First-principles data

We ran r2SCAN on Mo4AmK5O16 [#10] and found that its other spins edge below the valence band top is 2.02 eV and its other spins edge above the conduction band bottom is 1.66 eV. We ran r2SCAN+rVV10 shifted to the HSE06 gap on Ge2O3(SO4) [Pmn21] and found that its refractive index at long wavelengths is 1.62, its electronic permittivity is 2.62, its refractive index at 589 nm is 1.64, its birefringence at long wavelengths is 0.027, its birefringence at 589 nm is 0.027 and its Abbe number is 60. We ran r2SCAN on InPd6Sr12 [#204] and found that its states at the Fermi level is 0.51 per eV per atom. We ran r2SCAN on Sc3Ru4Ga [P4/mmm] and found that its electrons per atom (filled shells, Sc 3d) is 1.8, its band centre from the Fermi level (filled shells, Sc 3d) is -1.85 eV, its electrons per atom (filled shells, Ru 4d) is 7.5, its band centre from the Fermi level (filled shells, Ru 4d) is -1.76 eV, its electrons per atom (filled shells, Ga 4s) is 1.1 and its band centre from the Fermi level (filled shells, Ga 4s) is -7.03 eV.